Simulation summary

Al2O3 film on a cation-terminated (001) In0.5Ga0.5As substrate, Ga atom (bonded to 1 H at 1.55 Å, 1 O at 1.91 Å and 2 As at 2.46 to 2.58 Å; 0.5 Å into the In0.5Ga0.5As from the interface) in a stack by HSE06 ΔSCF (remark: atoms' shifts narrowly missed their lab check; one small model of the interface; the alloy is an ordered stand-in) => Ga 2p binding energy shift relative to the average inside the In0.5Ga0.5As layer 0.02 eV
Ga-Zn-O in the amorphous phase (Ga:Zn at. ratio 5:1), Ga atom (with a share of the trapped electrons; neighbours O at 1.90, 1.91 and 2.09 Å; nearest metal Ga at 2.54 Å; 1.79 Å from the defect) at an O vacancy holding one H (charge -1; as H on metal; the missing O was bonded to 2 Ga and 1 Zn; nearest metals Ga at 1.2 Å, Ga at 1.8 Å, Zn at 2.5 Å, Ga at 3.3 Å and Ga at 3.3 Å) by LAK ΔSCF on r2SCAN geometries (remark: not checked against measurements; a learned potential made the glass; metals trap two of the electrons, and in HSE06 such forms are almost never as stable as charge +1; without the cell's charged background, about 0.2 eV higher per unit of positive charge) => ΔEB(Ga 2p) with respect to the pristine-film Ga average -0.93 eV
amorphous InGaZnO4, Ga atom (with a share of the trapped electrons; neighbours O at 1.89, 1.93 and 1.93 Å; nearest metal In at 2.64 Å; 3.13 Å from the defect) at interstitial H (charge -1; as a hydroxyl; nearest metals Ga at 2.4 Å, Zn at 2.6 Å, In at 2.8 Å, Ga at 3.1 Å and Zn at 3.3 Å) by HSE06 ΔSCF on r2SCAN geometries (remark: not checked against measurements; a learned potential made the glass; metals trap two of the electrons, and in HSE06 such forms are almost never as stable as charge +1; includes a lasting rearrangement of the glass; without the cell's charged background, about 0.2 eV higher per unit of positive charge) => ΔEB(Ga 2p) with respect to the pristine-film Ga average -0.17 eV
Ga2O3 in the amorphous phase, Ga atom (neighbours O at 1.89, 1.92, 2.01 and 2.07 Å; H at 1.57 Å; nearest metal Ga at 2.92 Å; 1.57 Å from the defect) at an O vacancy holding one H (charge -1; as H on metal; the missing O was bonded to 3 Ga; nearest metals Ga at 1.7 Å, Ga at 1.9 Å, Ga at 2.2 Å, Ga at 2.7 Å and Ga at 3.2 Å) by HSE06 ΔSCF on r2SCAN geometries (remark: not checked against measurements; a learned potential made the glass; metals trap two of the electrons, and in HSE06 such forms are almost never as stable as charge +1; without the cell's charged background, about 0.2 eV higher per unit of positive charge) => ΔEB(Ga 2p) with respect to the pristine-film Ga average -0.10 eV
amorphous In-Ga-Zn-O (In:Ga:Zn = 1:3:2), metal atom (of those within 4 Å) whose 1s level changes most at an O vacancy (charge +2) by r2SCAN ΔSCF (remark: not checked against measurements; a learned potential made the glass; without the cell's charged background, about 0.2 eV higher per unit of positive charge; some sites include a lasting rearrangement of the glass) => average Ga 2p binding energy shift for 7 sites occupied by Ga, with respect to the Ga average in the defect-free film 0.67 eV, lower end of the range of Ga 2p binding-energy shifts ΔEb at 7 Ga sites (zero at the Ga mean of the film without defects) 0.42 eV, highest Ga 2p core-level shift among 7 Ga sites, relative to the mean Ga 2p binding energy of the defect-free film 0.84 eV
amorphous In-Ga-Zn-O (In:Ga:Zn = 1:1:4), Ga atom (neighbours O at 1.87, 1.88, 1.94, 1.96 and 2.09 Å; nearest metal Zn at 2.98 Å), defect-free, quenched sample 1 by r2SCAN ΔSCF (remark: not checked against measurements; a learned potential made the glass) => ΔEB(Ga 2p) with respect to the pristine-film Ga average -0.06 eV
amorphous InGaZnO4 capped with amorphous SiO2, Ga atom (bonded to 3 O at 1.79 to 1.85 Å and 1 F at 1.90 Å; bonded to the added F; 2.7 Å into the amorphous InGaZnO4 from the interface) at an O vacancy with added F (charge +1; 1.3 Å into the amorphous InGaZnO4 from the interface) in a stack by HSE06 ΔSCF (remark: atoms' shifts narrowly missed their lab check; one small model of the interface; includes a wider rearrangement of the stack) => defect-induced shift in the Ga 2p binding energy of the same atom 0.77 eV
Ga-Zn-O in the amorphous phase (Ga:Zn at. ratio 2:1), Ga atom (neighbours O at 1.84, 1.85, 1.89, 1.95 and 2.28 Å; nearest metal Ga at 2.90 Å; 2.37 Å from the defect) at interstitial H (charge +1; as a hydroxyl; nearest metals Ga at 2.4 Å, Zn at 2.5 Å, Zn at 2.5 Å, Ga at 2.7 Å and Ga at 2.8 Å) by r2SCAN ΔSCF (remark: not checked against measurements; a learned potential made the glass; without the cell's charged background, about 0.2 eV higher per unit of positive charge) => ΔEB(Ga 2p) with respect to the pristine-film Ga average 0.67 eV